DFT results

| Compound | Case | Theory | Remark | Mean bond distance of the stretching bonds [Å] |
|---|---|---|---|---|
| a-SiO2 (4.1 OH/nm²) | band of the symmetric C-H stretch of CH3 bonded to Si (2 modes per cell) at the reacting site after the step O-H* + SiMe3Cl → O-SiMe2Cl* + CH4, 1.5 nm² cell | PBEsol | one small patch, and a learned potential made the glass; the product may have lower forms | 1.103 |
| (2×1) phase of Cl-covered Si(001) | band of the Si-Cl stretch of Cl bonded to Si (one mode per cell) at the reacting site before the step SiCl2(g) + Cl* → SiCl3* (at a surface Si atom), 2.4 nm² cell | rev-vdW-DF2 | - | 2.074 |